Within G0W0 from r2SCAN (with r2SCAN's spin-orbit coupling added), rhombohedral AgIn(CO3)2 (space group R-3, No. 148) is found to have a calculated Eg^dir (G0W0+SOC) of 4.96 eV and a calculated difference between the direct and fundamental band gaps (G0W0+SOC) of 0.00 eV. A (111)-oriented surface of tetragonal Hf2TaSi2 (space group P4/mbm, No. 127) was studied in r²SCAN, where its γ_surf equals 2.46 J/m². Within r²SCAN, monoclinic Ca2WTeO8 (space group P2, No. 3) is found to have a volumetric mass density of 5.54 g/cm³, an energy relative to competing phases of 26 meV per atom and a cohesive energy of the solid of 5.49 eV atom⁻¹. cubic HgZn3S4 (space group P-43m, No. 215) was studied in a learned potential, on slabs that it relaxed and DFT didn't, where its ⟨γ⟩_Wulff (MLIP-relaxed slabs, not DFT-relaxed) equals 0.59 J/m², its relative area of the predominant {hkl} family on the equilibrium crystal shape (ECS), from MLIP-optimized slabs without DFT reoptimization equals 87 %, its flatness of the Wulff construction from slabs optimized with a machine-learned interatomic potential and not with DFT equals 1, its elongation of the equilibrium crystal shape from slabs relaxed with a machine-learned potential rather than DFT equals 1 and its Wulff shape sphericity (MLIP-relaxed slabs, no DFT relaxation) equals 0.93. Within r2SCAN0, tetragonal Ca2BN2H (space group I4/mmm, No. 139) is found to have a calculated minimum vertical gap between the valence and conduction bands of 4.86 eV, a volumetric mass density of 2.68 g/cm³ and an energy relative to competing phases of 292 meV per atom. Measurements on Ca2BN2H (orthorhombic, Pnma) find a density of 2.365 g/cm³ (calculated from X-ray cell). Within r²SCAN, monoclinic TlBiMoO5 (space group C2/m, No. 12) is found to have a calculated bandgap energy of 3.06 eV. The (0001) surface of Ni2In2Ga (space group P-3m1) (no spin) was studied in PBEsol, where its E_vac − EF equals 4.10 eV. cubic ThGe (space group Fm-3m, No. 225) was studied in r²SCAN, where its volumetric mass density equals 8.95 g/cm³, its energy relative to competing phases equals -157 meV per atom, its cohesive energy of the solid equals 5.81 eV atom⁻¹ and its total DOS at the Fermi energy equals 0.23 per eV per atom. Experimentally, it has a density of 9.15 g/cm³ (NaCl type, pycnometry). Within r²SCAN, a (111)-oriented surface of cubic Mg4Rh7As6 (space group Im-3m, No. 229) (remark: on the Rh side of (111), next to Rh) is found to have an Ea(CH4* dissociation, r2SCAN) of 1.08 eV, an activation barrier Ea for dissociative adsorption of CH4(g) calculated with the r2SCAN functional of 0.97 eV, a r2SCAN energy of CH4 fragments coadsorbed on neighboring sites of 0.32 eV and an ETS(CH4 dissociation, r²SCAN) of 0.97 eV. AuGaO2 (space group R-3m) was studied in G0W0 with spin-orbit coupling, where its calculated bandgap energy equals 1.05 eV. A (01-12)-oriented surface of rhombohedral AlCrO3 (space group R32, No. 155) was studied in r²SCAN, where its γ_surf equals 1.77 J/m². tetragonal HoRh2P2 (space group I4/mmm, No. 139) was studied in r²SCAN, where its cell volume per atom equals 15.3 Å³/atom. Within B3LYP, orthorhombic Sn12Ge11OsO48 (space group Cmmm, No. 65) is found to have a ΔEf of -1.58 eV atom⁻¹. cubic CsKGe2 (space group P23, No. 195) was studied in HSE06, where its calculated minimum vertical gap between the valence and conduction bands equals 1.34 eV. Within r2SCAN+rVV10, sillenite Bi12GeO20 is found to have a volumetric mass density of 9.31 g/cm³ and a cohesive energy of the solid of 4.20 eV atom⁻¹. Experimentally, it has a density of 9.239 g/cm³. A (131)-oriented surface of orthorhombic Th2RhCu2 (space group Cmcm, No. 63) was studied in PBEsol, where its γ_surf equals 1.31 J/m².